Formula & Symmetry & Case & Theory & ⁷³Ge NQCC (eQV_zz/h) [MHz] & Voronoi atomic spin population ρ [electrons] \\
\hline
rutile germania & P4$_{2}$/mnm & Hg$_{\mathrm{Ge}}$, charge -1, spin 1/2, about D2h symmetry, nucleus: Ge with 6 O at 1.85 to 1.90 Å, 3.45 Å from the atom with the most spin, mean of 4 alike & PBEsol on HSE06 geometries & 10.7 & 0.001 \\